Computed values

crystal & space group & system & functional & remark & result \\
\hline
Ta2Ru intermetallic & P4/mmm, no. 123 & (110) facet, 4.5 Å thick & HSE & doubtful & density of states within about 0.2 eV of the Fermi level 0.757 states/eV per atom \\
BaCuSbSe3 & P21/m & (010) surface, 8.2 Å film & MACE-MPA-0 (machine-learned potential) & - & surface energy 0.3 J/m² \\
Ni3AuSb8 & R-3 & (0001) surface, 3.6 Å film & PET-OMat-S (machine-learned potential) & - & surface energy 0.5 J/m² \\
Zr10In3Bi3 intermetallic & P-62m, no. 189 & neutral zirconium antisite on the bismuth site, 32 atoms per supercell, pure elements as reference & r²SCAN & - & defect formation energy 1.7 eV \\
nickel boride (Ni3B) & Cmcm, no. 63 & substitutional cobalt impurity at the nickel site (14-fold site), 1/18 substitution & LDA & doubtful: it includes the strain energy of another functional's geometry & substitution energy 0.5 eV \\
magnesium ruthenium oxide (MgRuO4) & - & film with its surfaces parallel to the (001) planes, about 10 Å thick, orientation given in the ordered crystal's axes, with sulfur in place of the outermost oxygen & HSE & - & net moment 0.3 μB per atom \\
spinel CdIn2Se4 & - & neutral indium antisite on the cadmium site, 28-site supercell & LDA & - & calculated gap between filled and empty levels 0.000 eV \\
LaNiSiN (100) & P4/nmm, no. 129 & 3.8 Å thick & r²SCAN+rVV10 & - & work function 3.0 eV \\
yttrium zirconium nitride (YZr2N3) & I4/mmm, no. 139 & substitutional oxygen impurity at the nitrogen site (next to 1 Y and 5 Zr), 1/15 substitution & GGA-PBEsol & - & density of states within about 0.4 eV of the Fermi level 0.266 states/eV per atom \\
PdCuSn intermetallic & I4/mmm, no. 139 & - & HSE & doubtful: it includes the strain energy of another functional's geometry & energy of formation -0.4 eV per atom \\
strontium silver zirconium sulfide (Sr2Ag2ZrS5) & C2/m, no. 12 & (010) facet, 7.7 Å thick & GGA-PBEsol & - & surface energy 0.6 J/m² \\
Pt2CuGa & P4/mmm & - & r²SCAN & - & volume 14 Å³ per atom \\
TiTaCN (11-20) & R3m, no. 160 & 7.7 Å thick & optB88-vdW & doubtful & density of states within about 0.2 eV of the Fermi level 0.446 states/eV per atom \\
calcium magnesium mercury oxide (CaMg2Hg3O6) & C2/m, no. 12 & - & GGA-PBEsol & - & longitudinal speed of sound in a polycrystal 4.084 km/s; transverse speed of sound in a polycrystal 1.849 km/s; elastic Debye temperature 255.0 K \\
YScPd4Cu2 intermetallic & Cmmm, no. 65 & - & RPA@r²SCAN & - & energy of mixing from ScPd2Cu and YPd2Cu in the I4/mmm structure 6.255 meV/atom \\
TaVAl6 & P4/mmm & - & r²SCAN & - & lattice constant a 3.792 Å; lattice constant c 8.369 Å \\
Pt4Ag5 intermetallic & I4/mmm, no. 139 & - & GGA-PBEsol & - & bulk modulus 176 GPa \\
HgZnSe2 & I-42d & Ag substituting for Zn, 1 in 8 & BEEF-vdW & doubtful: it includes the strain energy of another functional's geometry & substitution energy 1.8 eV \\
Sc3Zn2In intermetallic & P4/mmm, no. 123 & substitutional titanium impurity at the scandium site (8-fold site), 1/12 substitution & r²SCAN & doubtful & net spin moment of the cell 0.697 μB \\
ZnCdMnNbO6 & P1, no. 1 & - & HSE & - & energy of formation -1.9 eV per atom \\
AgCuAsO4 & I-4, no. 82 & substitutional lead impurity at the silver site, 1/4 substitution & HISS & doubtful: it relaxed to a cell whose proportions differ from the given one's by over 8% & calculated widest gap near the Fermi level 2.650 eV; calculated gap between filled and empty levels 0.017 eV; net spin moment of the cell 3 μB; largest spin moment on one atom 0.822 μB \\
Pb3Sn2SeTe4 (100) & Imm2, no. 44 & 8.9 Å thick & LDA & doubtful: it includes the strain energy of another functional's geometry & surface energy 0.4 J/m² \\
lead zirconium oxide (PbZrO3) & Imma, no. 74 & substitutional gallium impurity at the lead site, 1/8 substitution & BEEF-vdW & - & net spin moment of the cell 0.999 μB \\
RhPt4Al5 & P4/m & - & r²SCAN+SOC & doubtful: it includes the strain energy of another functional's geometry & energy of formation -1.0 eV per atom \\
CoPtNi2 intermetallic & I4/mmm, no. 139 & (100) facet, 3.6 Å thick & HSE & - & net moment 1.2 μB per atom \\
yttrium scandium indium nitride (YSc2InN4) & P2/m, no. 10 & - & PET-OMat-S+D3(BJ) (machine-learned potential) & - & shear modulus (Hill average) 118.2 GPa; Young's modulus (Hill average) 292.0 GPa; Poisson's ratio (Hill average) 0.235; longitudinal speed of sound in a polycrystal 7.635 km/s; transverse speed of sound in a polycrystal 4.492 km/s; elastic Debye temperature 640.5 K \\
anti-NiAs-type NbN & - & substitutional lutetium impurity at the niobium site, 1/18 substitution & MS-PBEl & - & density of states within about 0.4 eV of the Fermi level 0.261 states/eV per atom \\
cadmium tin telluride (CdSnTe2) & P4/mmm, no. 123 & - & r²SCAN & - & bulk modulus 49 GPa \\
CdZn4Se2Te3 & Cm & Bi substituting for Te (next to 3 Cd and 1 Zn), 1 in 9 & GGA-PBEsol & doubtful: the moment doesn't fit the electron count, so bands are partly filled on this k-mesh & net spin moment of the cell 0.557 μB; largest spin moment on one atom 0.104 μB \\
MnCu2Zn6 intermetallic & C2/m, no. 12 & (010) facet, 3.8 Å thick & vdW-DF-cx & not the ground state & density of states within about 0.2 eV of the Fermi level 0.480 states/eV per atom; largest spin moment on one atom 3.747 μB \\
TaCo2 intermetallic & Fd-3m, no. 227 & substitutional hafnium impurity at the tantalum site, 1/8 substitution & HSE & doubtful: the cells may be in different spin or electronic states, so their differences needn't come from the stated change & density of states within about 0.4 eV of the Fermi level 0.694 states/eV per atom; spin polarisation near the Fermi level -0.21 %; net spin moment of the cell 28.5 μB; largest spin moment on one atom 1.959 μB \\
La2PoH4 & R-3m & neutral La interstitial, 49-atom cell, from the pure elements & r²SCAN & - & defect formation energy 4.1 eV \\